Computed values

Within r²SCAN+rVV10 shifted to the HSE06 gap, Lu(NO$_3$)(OH)$_2$ (space group P2$_1$) is found to have an onset of direct absorption at 1 per μm of 5.63 eV, a theoretical onset above band gap of 0.02 eV, an onset of direct absorption at 10 per μm of 6.02 eV, a direct absorption at 589 nm of 0.00 per μm and an efficiency of an ideal solar cell 0.5 μm thick by direct absorption of 0.0 %.
V4SiSe4S4 (space group F-43m) was studied in r2SCAN meta-GGA, where its elastic constant (C11) equals 98.0 GPa, its elastic constant (C12) equals 33.0 GPa and its elastic constant (C44) equals 46.7 GPa.
Within r2SCAN meta-GGA, CePt$_2$GeSi (space group P4/nmm) is found to have a states at Fermi level with spin-orbit coupling of 0.62 per eV per atom.
Within r2SCAN meta-GGA, FeNiCu$_2$ (space group P4mm) is found to have a site moments (Fe) of 2.96 μB and a site moments (Ni) of 0.66 μB.
Within r2SCAN meta-GGA, La$_5$Si$_3$P (space group P6$_3$/mcm) is found to have a plasma frequency of 0.48 eV, a rms Fermi velocity of 2.47 ×10⁵ m/s, a resistivity times mean free path of 565 ×10⁻¹⁶ Ω m², a lowest plasma frequency of 0.38 eV, a highest plasma frequency of 0.63 eV and a resistivity times mean free path along best axis of 359 ×10⁻¹⁶ Ω m².
Within r2SCAN meta-GGA, RbSm(CO$_3$)$_2$ (space group C2/c) is found to have an elastic constant (C46) of 1.6 GPa.
Within r2SCAN meta-GGA, Mn<sub>4</sub>Si<sub>2</sub>Y (space group No. 65) is found to have a theoretical band gap of 0.00 eV.
Sn$_4$Bi$_2$Sb (space group R$\bar{3}$m) was studied in r²SCAN+rVV10, where its volume equals 30.2 Å³ per atom.
Within r2SCAN meta-GGA, AgCrTiS4 (space group P2/m) is found to have an energy above hull of 14 meV/atom, a cohesive energy of 4.32 eV/atom and a density of 4.21 g/cm³.
Sc$_3$ZnO (space group Cmcm) was studied in r2SCAN meta-GGA, where its permittivity at 633 nm (ε1) equals -0.98 and its permittivity at 633 nm (ε2) equals 13.
UO(P$_2$O$_7$) (space group C2/m) was studied in r²SCAN+rVV10 shifted to the HSE06 gap, where its onset of direct absorption at 1 per μm equals 3.08 eV, its theoretical onset above band gap equals 0.04 eV, its onset of direct absorption at 10 per μm equals 3.36 eV, its direct absorption at 589 nm equals 0.00 per μm and its efficiency of an ideal solar cell 0.5 μm thick by direct absorption equals 2.8 %.
Li7NpS6 (space group R3) was studied in r2SCAN meta-GGA, where its nearest neighbours (Li–S) equals 2.39 Å and its nearest neighbours (Np–S) equals 2.61 Å.
Within r2SCAN meta-GGA, MnFeP$_2$ (space group Pmn2$_1$) is found to have a nearest neighbours (Mn–P) of 2.27 Å and a nearest neighbours (Fe–P) of 2.28 Å.
BaPtAs$_2$ (space group Cmcm) was studied in r2SCAN meta-GGA, where its mean Bader basin volume (Ba) equals 25.4 Å³, its mean Bader basin volume (Pt) equals 22.6 Å³ and its mean Bader basin volume (As) equals 23.0 Å³.
MgAu2Zn4 (space group R-3m) was studied in r2SCAN meta-GGA, where its theoretical band gap with spin-orbit coupling equals 0.00 eV.
TlCeTeS (space group R3m) was studied in r²SCAN+rVV10, where its mean electron effective mass equals 17.00 electron masses.